InGaZnO4 (amorphous, quench rate = 3 K/ps), Ga atom (bonded to 6 O; to 5 O without the defect; 2.41 Å from the defect) at interstitial H (charge -1; as a hydroxyl; nearest metals Ga at 2.4 Å, Ga at 2.5 Å, Zn at 2.5 Å, Ga at 2.6 Å and In at 2.7 Å) | LAK on r2SCAN geometries (remark: such values missed their lab check; a learned potential made the glass; metals trap two of the electrons, and in HSE06 such forms are almost never as stable as charge +1; includes a lasting rearrangement of the glass) | gallium-71 quadrupolar coupling C_Q 17.1 MHz